DFT-PBE predicts that the tetragonal Ti2NbN3(001) surface [I4/mmm, #139] (6.5 Å thick) has a surface energy of 1.31 J/m2.

PET-MAD-S 1.6 (machine-learned potential) gives neutral antisite niobium on the hafnium sublattice in orthorhombic HfNbN2 [Pmma, #51] (32-atom cell, chemical potentials of the pure elements) a formation energy of 1.05 eV.